When SiGe2N4 (P21/m, monoclinic) is calculated with PBE0@PBE, the theoretical minimum direct band gap is 5.053 eV.
We ran DFT-LDA on TiCo2Al (P4/mmm, tetragonal) and found that its DOS near E_F (about ±0.2 eV) is 0.690 states/eV per atom and its average electron speed at the Fermi level is 2.827 10⁵ m/s.